DFT results

rev-vdW-DF2 gives the surface step SiH$_{3}$OC(CH$_{3}$)(CHC(CH$_{3}$)(O))* → SiH$_{2}$OC(CH$_{3}$)(CHC(CH$_{3}$)(O))* + H* on the Mo(321) surface (remark: this method missed its lab check; it probably has a faster way to split) an E$_{TS}$ − E(gas-phase reactant) of -4.04 eV.